Calculated properties

Q: What does r²SCAN give for H3HfTi (space group R3m)?
A: The formation energy from the elements is -0.47 eV per atom.

Q: What does r²SCAN give for Mg2Pt4Si (space group I4/mmm)?
A: The formation energy from the elements is -0.81 eV per atom.

Q: What does GGA-PBE give for H2N2Sc3 (space group R-3m)?
A: The formation energy from the elements is -1.38 eV per atom.

Q: What does r²SCAN give for Ni2AlSi3 (space group Pn-3m)?
A: The formation energy from the elements is -0.47 eV per atom.

Task: estimate the r²SCAN result for CuRbS3Te (space group P21/m).
Answer: formation energy from the elements -0.46 eV per atom

Q: What does r²SCAN give for tetragonal yttrium lithium fluoride?
A: The formation energy from the elements is -4.06 eV per atom.

Task: estimate the r²SCAN result for LiNbF6 (lithium hexafluoroniobate) (space group R-3).
Answer: formation energy from the elements -3.38 eV per atom

Task: estimate the r²SCAN result for rock salt yttrium antimonide.
Answer: formation energy from the elements -1.40 eV per atom
When it is measured, the formation enthalpy is -53 kcal/mol (NaCl type).

Task: estimate the r²SCAN result for B2IrMo2 (space group P4/mbm).
Answer: formation energy from the elements -0.41 eV per atom

Task: estimate the r²SCAN result for H4Rh3Sc (space group Pm-3m).
Answer: formation energy from the elements -0.38 eV per atom

Q: What does r²SCAN give for Li2BaHgSb2 (space group P3m1)?
A: The formation energy from the elements is -0.79 eV per atom.

Task: estimate the r²SCAN result for GaIr2Mo (space group I4/mmm).
Answer: formation energy from the elements -0.26 eV per atom

Task: estimate the r2SCAN+rVV10 result for YPtZn (space group Pnma).
Answer: formation energy from the elements -1.02 eV per atom

Task: estimate the r²SCAN result for Bi3Mg4Na4Sb (space group Pmc21).
Answer: formation energy from the elements -0.52 eV per atom

Q: What does r2SCAN+D4 give for Hg3Mo2O8 (space group C2/m)?
A: The formation energy from the elements is -1.45 eV per atom.

Q: What does r²SCAN give for phenacite-type germanium(IV) nitride?
A: The formation energy from the elements is -0.16 eV per atom.
As measured, Ge3N4 (phase not stated) has a formation enthalpy of -61.9 kJ/mol (298 K).